DFT results

At the PET-OMat-S (machine-learned potential) level, ordered In0.5Al0.5N (I41/amd, no. 141) shows a volume of 10.9 A^3/atom.

At the PBEsol level, PtCu3Al6 (Pm) shows a lattice parameter a of 5.020 angstrom, a lattice constant b of 4.152 angstrom, a c of 7.167 angstrom, a mass density of 6.088 g/cm³, an average distance from each atom to its closest neighbor of 2.468 angstrom and a ∠(a, c) of the conventional cell of 90.33 °.

According to PBEsol, Na2InPb (F-43m, no. 216) has a frequency of the lowest Γ-point optical mode (negative values denote imaginary frequencies) of 69.73 cm-1.

According to PBEsol, Au2In2SeS3 (C2) (remark: doubtful) has a static k value of 15.2.